Simulation summary

r²SCAN gives Li2TlAs [R3m] a density of 6.04 g/cm³ and a cohesive energy of 2.51 eV/atom. HSE predicts that CsF3 [#205] has a calculated least direct gap of 4.54 eV. BEEF-vdW predicts that CuYbGe [#194] has a net magnetic moment of 0.0 μB/atom. r²SCAN gives ZnSe2C2N2 [#82] (remark: without LO-TO splitting) a highest zone-center phonon frequency of 2214 cm-1. r²SCAN+rVV10 predicts that GaHgBSe4 [#7] has a formation energy of -0.4 eV/atom. r²SCAN, averaged at 300 K predicts that BaO [#194] has a mean hole mass of 1.67 mₑ. at 0 K, r²SCAN predicts that CsBO(OH)2 [P4bm] has a largest clamped Pockels coefficient r of 0.99 pm/V, a clamped n³r in the best direction of 3.7 pm/V and a largest clamped n³r over the permittivity along the field of 0.66 pm/V. r²SCAN gives LaTlSe2 [#166] a density of 6.42 g/cm³, an energy above competing phases of -29 meV/atom and a cohesive energy of 4.43 eV/atom. r²SCAN predicts that CsGa2SnGe3Te2 [Amm2] has a volume of 30 Å³/atom. r²SCAN+rVV10 gives SrLiN [#160] a density of 3.62 g/cm³, an energy above competing phases of 100 meV/atom and a cohesive energy of 3.33 eV/atom. r²SCAN+rVV10, averaged at 300 K gives CuMgP [#62] a mean hole mass of 0.37 mₑ. r²SCAN predicts that Al2LiCsSb2 [#156] has a formation energy of -0.4 eV/atom. r²SCAN gives CaNi2GeP [I4mm] a highest vibration at Γ, without the longitudinal shift of 326 cm⁻¹, a lowest optical vibration of 106 cm⁻¹ and a frequency of Ca in step with its own copies of 187 cm⁻¹. linear response in PBEsol gives Ti2NH [R-3m] an electron-phonon coupling λ of 0.30. rev-vdW-DF2 predicts that Li4H3 [#123] has a volume of 10 Å³/atom. GGA-PBEsol predicts that Hf3Mo2ReGe3 [Amm2] has a volume of 17 Å³/atom.